Crystal & Space group & Case & Functional & Remark & Result \\
\hline
cubic Si & Fd-3m & positive (interstitial-type) Frank partial with an Ta interstitial, Burgers vector 1/3⟨111⟩, line along ⟨110⟩, fault plane (111), core structure: 5/7 ring, with every atom fourfold, one defect per 15.4 Å of line & DFT-r2SCAN & - & distance from Ta to its nearest atom (in the bulk, charge 0) 2.45 Å; Löwdin charge of Ta (in the bulk, charge 0) 0.03 e; Hirshfeld moment of Ta (in the bulk, charge 0) 0.33 μB; relaxation volume (in the bulk, charge 0) 6.5 Å³ \\
α-cristobalite SiO2(101) with 4.9 single silanols per nm² & - & N atom (in C12H34HfN4; bonded to 2 C and Hf; one of 2 alike) of reacted Hf(NEtMe)4 (turned into C12H34HfN4 (with H2 from the slab, on O)), coverage 0.61 per nm² & r2SCAN on r2SCAN+rVV10 geometries & other products may be lower & Bader charge of N (ground state) -1.30 e; Bader charge of N (with the core hole, counting its charge) -1.20 e; adsorbate's gain of Bader electrons with the core hole (which overstates the charge transfer) 0.11; range of the initial-state N 1s shifts over the like atoms (highest less lowest) 0.23 eV \\
amorphous HfO2 with 6.7 OH/nm² & - & reaction O-H* + SiH3Me → O-SiH2Me* + H2 (SiH3Me = methylsilane), supercell area of 1.19 nm² & rev-vdW-DF2//r2SCAN+rVV10 & not checked against measurements; one patch of a glass that a learned potential made; other bonds change too & reaction energy (from the separated reactants to the adsorbed products) -0.75 eV; reaction energy (from the separated reactants to the separated products) -0.68 eV; desorption energy of the gaseous product 0.07 eV \\
α-AlF3(01-12) at its fivefold-coordinated site & - & reaction Al(NMe2)* + F* + HNMe2(g) → Al(NMe2)2* + HF(g) at a top Al atom (originally bonded to 5 F), cell area 1.92 nm² & HSE06-D3(BJ)//r2SCAN+rVV10 & not checked against measurements; a state may be metastable & reaction energy of the ligand's uptake 1.59 eV \\
gas-phase dissociative ionization e⁻ + Ga(acac)2 → Ga(acac) + acac⁺ (rearranged) + 2 e⁻ & - & acac: acetylacetonato & B2GP-PLYP-D3(BJ)//ωB97X-D3(BJ) & not checked against measurements & thermochemical threshold energy at 0 K 10.39 eV \\
Si0.5Ge0.5(100)-(2×1) slab with every dimer atom bonded to a single H & - & etch step H(g) → H (on its neighbour Si), with the surface's Si-Si parted (the first reaction of H• near the Ge-Si dimer bond of (*Ge)2(*SiH)GeH), cell area 1.22 nm² & HSE06-D3(BJ)//r2SCAN+rVV10 & not checked against measurements; one random arrangement of the alloy & reaction energy (from the separated reactants to the product) -0.96 eV \\
a free-standing (101) film of 5 cation layers cut from monoclinic (P21/c) ZrO2 & - & bare & one-shot HSE06 on r2SCAN+rVV10 orbitals and geometries & this method missed its lab check; the k-mesh can miss a band edge & ionisation energy (from the bulk band edge, mean of both faces) 7.20 eV \\
Si-O cleavage by aqueous HF/HCl in a SiF3-OSiH3 cluster representing SiO2 & - & reactants plus 3 explicit H2O, preformed etchant complex conc. 1 M, associative mechanism & r2SCAN-D4/SMD//B3LYP-D4 & this method missed its lab check; the change with temperature is unreliable & log10 of the Eyring rate per bond in s⁻¹ (80 °C, 1 mol/L of preassociated etchant) 5.3 \\
amorphous InGaZnO4 of low density (5.53 g/cm³) & - & O atom (bonded to 2 In and 2 Zn; 2.86 Å from the defect) at interstitial H (charge -1; as H on metal; nearest metals In at 1.9 Å, In at 2.0 Å, Zn at 2.2 Å, Ga at 3.2 Å and Zn at 3.3 Å) & DFT-r2SCAN & such values missed their lab check; a learned potential made the glass; usually not the lowest form at this charge & quadrupole coupling C_Q of ¹⁷O 2.11 MHz; field-gradient asymmetry η 0.69 \\
organosilicate glass (SiCOH) with CH2 as a quarter of its bridges (modelled as Si32C16O48H32) & - & one N2 molecule, at one cell's bottleneck, in a ring of 8 Si, 2 C and 6 O atoms, centred 1.65 Å from the nearest atom of the undisturbed glass, closest contact N to H 2.45 Å & transition-state theory on r2SCAN+rVV10 & not checked against measurements; the glass is a bond-switching model; uncertain by an order of magnitude or more; a real film may be far more permeable & log10 of the permeability in mol/(m s Pa) (that cell's, dilute gas, 25 °C) -24.3; log10 of the permeability in mol/(m s Pa) (that cell's, dilute gas, 200 °C) -20.7; log10 of the permeability in mol/(m s Pa) (that cell's, dilute gas, 400 °C) -18.7 \\
silicon-doped GaAs (F-43m) with a dopant concentration of 8.1×10²⁰ atoms/cm³ (3.7% of the arsenic replaced) & - & periodic neutral impurities, r2SCAN lattice of the undoped host & DFT-r2SCAN & not checked against measurements & change from spin-orbit coupling in the Fermi level's depth in the band (undoped host with as many holes in rigid bands) 0.097 eV \\
bare Ru(0001) & - & reaction Ru(EtCp)2 → C14H17Ru* + H* (by C-H scission; Ru(EtCp)2 = bis(ethylcyclopentadienyl)ruthenium) at a full inhibitor layer of isopropanol (bound by iPrOH → C3H7O* + ½ H2; 3.8 per nm²), 1.57 nm² cell & r2SCAN+rVV10 & not checked against measurements; an unconfirmed saddle; the inhibitors move aside, over an unknown barrier & transition-state energy (relative to the separated reactants) 0.28 eV; activation barrier (from the adsorbed state) 0.92 eV; shift of the transition-state energy by the inhibitor (inhibited less uninhibited surface, each at its best site) 2.58 eV \\
near-interface oxygen vacancy in a-HfO2/a-InGa3Zn2O8 & - & d_int = 1.0 Å (in a-HfO2, from interface #1) & DFT-r2SCAN & one site in one model; shallow levels aren't counted; includes a wider rearrangement of the stack; a lower structure may be missing & stable charge across the gap of amorphous InGa3Zn2O8 2 e \\
amorphous In-Ga-Zn oxide (In:Ga:Zn = 4:2:3) & - & Ga atom (bonded to 4 O; 3.71 Å from the defect) at an O vacancy (charge 0; the missing O was bonded to 1 In, 1 Ga and 2 Zn; nearest metals Ga at 1.7 Å, Zn at 1.9 Å, Zn at 2.0 Å, In at 2.9 Å and Ga at 3.2 Å) & LAK on r2SCAN geometries & such values missed their lab check; a learned potential made the glass & quadrupole coupling C_Q of ⁷¹Ga -8.3 MHz \\
O vacancy near the interface of monoclinic-phase HfO2(001) on an amorphous SiO2 layer & - & interface 1, depth 6.2 Å into a-SiO2, 2 silicon neighbors & HISS & one site in one model; includes a wider rearrangement of the stack; not converged with the cell's size; the same calculation in HSE06 missed its lab check & effective correlation energy U (charge +1) -5.27 eV \\
the reaction acac* + HCOOH* → Hacac* + HCOO* on Rh(211) & - & Hacac: acetylacetone (enol), acac: acetylacetonate & RPBE//rev-vdW-DF2 & not checked against measurements & reaction energy (each species adsorbed separately) -0.53 eV \\
outward diffusion of F at the Si-terminated C54-TiSi2(111) surface & - & axes a < b < c, the most weakly bound atom of an adsorbed layer of 10.3 F atoms/nm² (7 per cell), with the others left on the surface, from its most stable site up to 2.15 Å deep to that on the surface & BEEF-vdW + harmonic transition-state theory on rescaled rev-vdW-DF2 geometries and vibrations & not checked against measurements; the clean surface is partly reconstructed; the layer reconstructs the surface, and other reconstructions may be lower; a whole plane shifted sideways, so it may depend on the slab's size; the saddle leads to a state with a displaced host atom & log10 of the rate constant in s⁻¹ (200 °C) 10.9; log10 of the rate constant in s⁻¹ (300 °C) 11.3; log10 of the rate constant in s⁻¹ (400 °C) 11.5 \\
aqueous cleavage of the Si-O bond of SiF2-O in the ring SiF2O(SiH2O)2 (a cluster model of strained SiO2) by F⁻ & - & 3 additional explicit water molecules, 1 M etchant, associative mechanism & PBE0-D3(BJ)/SMD//B3LYP-D4 & this method missed its lab check; the change with temperature is unreliable & log10 of the Eyring rate per bond in s⁻¹ (80 °C, 1 mol/L of etchant) 5.9 \\
adsorbate layer of CN on Mo3Si(110) with Si termination & - & A = 1.35 nm² & r2SCAN+rVV10//rev-vdW-DF2 & not checked against measurements; the surface itself rearranges & mean formation energy per adsorbate (8.9 per nm², against CH4(g), NH3(g) and H2(g)) 2.99 eV \\
adsorbed CH3 on Cu(111) & - & - & r2SCAN+rVV10//rev-vdW-DF2 & the same calculation in rev-vdW-DF2 missed its lab check & adsorption energy (negative if bound) -1.70 eV; formation energy (against CH4(g) and H2(g)) 0.65 eV \\
V_O in amorphous In-Ga-Zn-O (In:Ga:Zn = 1:3:6 at. ratio) & - & sample mean, EF at the conduction-band edge, referenced to ½O2 & HSE06 (relaxed in HSE06) & a learned potential made the glass; not checked against measurements & lowest formation energy plus long-range migration barrier (charge +2) 4.21 eV \\
the gas-phase ligand exchange Rh(CH2CHCH2)3 + AlH(CH3)2 → RhH(CH2CHCH2)2 + Al(CH2CHCH2)(CH3)2 & - & - & ωB97X-D3(BJ) & - & Rh-H distance (new bond in the first product) 1.52 Å; Rh-H Mayer bond order (new bond in the first product) 0.86; Hirshfeld charge on the Rh in the first product 0.29 e; Al-C distance (new bond in the second product) 2.00 Å; Al-C Mayer bond order (new bond in the second product) 1.48; Hirshfeld charge on the Al in the second product 0.49 e \\
clean CoSi2(111) surface with Si–Co–Si trilayer termination & - & surface Si atom (bonded to 3 Co and 3 Si, and to O of the adsorbate; 0.1 Å below the adsorbate-free surface's top heavy atom) beside reacted HCOOH (split into OH (on Si) and CHO (on Co and Si)), coverage = 0.91/nm2 & RPBE ΔSCF on r2SCAN+rVV10 geometries & its lab check passed, but had no case like this; other products may be lower & core-level Si 2p3/2 binding energy (from the Fermi level, calibrated to one measured line) 99.78 eV; core-level Si 2p3/2 binding-energy shift (relative to the substrate's own line) 0.28 eV \\
reaction W((CH3)3CN)(N(CH3)2)* → W(N(CH3)2)* + (CH3)3CN* on Si-terminated tetragonal WSi2(112) & - & - & r2SCAN+rVV10//rev-vdW-DF2 & this method puts whole depositions too far uphill & reaction energy (each species adsorbed separately) 0.26 eV \\
the reaction CH3C(O)CHC(CH2)O* → CH3CCHC(CH2)O* + O* on Sc/Si-terminated ScSi(010) (axes c < a < b) & - & - & optB88-vdW//rev-vdW-DF2 & not checked against measurements; the program warned about an electronic state & reaction energy (each species adsorbed separately) -0.05 eV \\
amorphous Ga2O3 & - & Ga atom (bonded to 4 O; 3.81 Å from the defect) at an O vacancy holding one H (charge +1; as H on metal; the missing O was bonded to 3 Ga; nearest metals Ga at 1.7 Å, Ga at 1.8 Å, Ga at 2.4 Å, Ga at 3.0 Å and Ga at 3.1 Å) & LAK on r2SCAN geometries & such values missed their lab check; a learned potential made the glass; includes a lasting rearrangement of the glass & quadrupole coupling C_Q of ⁷¹Ga -12.0 MHz \\
the gas-phase ligand exchange Ga(C2H5)3 + AlCl3 → Ga(C2H5)2Cl + Al(C2H5)Cl2 & - & - & ωB97X-D3(BJ) & - & Ga-Cl distance (new bond in the first product) 2.17 Å; Ga-Cl Mayer bond order (new bond in the first product) 1.03; Hirshfeld charge on the Ga in the first product 0.51 e; Al-C distance (new bond in the second product) 1.93 Å; Al-C Mayer bond order (new bond in the second product) 1.09; Hirshfeld charge on the Al in the second product 0.55 e \\
Pt(111)/w-Al0.67Sc0.33N(0001)/Pt(111) capacitor in short circuit & - & 8 cation planes thick, ordered alloy with zigzag chains of the rarer cation, fcc Pt strained to fit the film, abrupt single-domain model, with Al in place of all the outermost cations at its top interface, polarized away from the top interface & RPBE on r2SCAN+rVV10 geometries & the same calculation in HSE06 missed its lab check & electron barrier (interface that the polarization points away from) 1.73 eV; electron barrier (interface that the polarization points toward) 1.95 eV; hole barrier (interface that the polarization points away from) 1.24 eV; hole barrier (interface that the polarization points toward) 1.02 eV \\
adlayer of Cp on Si-terminated tetragonal MoSi2(112) & - & A = 1.24 nm² & r2SCAN+rVV10//rev-vdW-DF2 & not checked against measurements & mean formation energy per adsorbate (0.8 per nm², against CH4(g) and H2(g)) 5.67 eV; mean formation energy per adsorbate (1.6 per nm², against CH4(g) and H2(g)) 5.79 eV; mean formation energy per adsorbate (2.4 per nm², against CH4(g) and H2(g)) 5.85 eV; mean formation energy per adsorbate (3.2 per nm², against CH4(g) and H2(g)) 5.83 eV; mean formation energy per adsorbate (4.0 per nm², against CH4(g) and H2(g)) 5.95 eV; mean formation energy per adsorbate (4.8 per nm², against CH4(g) and H2(g)) 6.20 eV \\
cubic Ir & Fm-3m & N–vacancy complex, N adjacent to 3 Ir & DFT-r2SCAN & - & Bader charge of N -0.70 e; Bader volume of N 9.0 Å³ \\
CH2N/NiSi(111) with mixed Ni/Si termination & - & - & r2SCAN+rVV10//rev-vdW-DF2 & the same calculation in rev-vdW-DF2 missed its lab check & formation energy (against CH4(g), NH3(g) and H2(g)) 0.56 eV \\
the reaction Al(N(CH3)2)(Me-amd)* → Al(N(CH3)2)* + Me-amd* on Al-terminated θ-CuAl2(001) & - & Me-amd: N,N'-dimethylacetamidinate & optB88-vdW//rev-vdW-DF2 & this method puts whole depositions too far uphill & reaction energy (each species adsorbed separately) -0.09 eV \\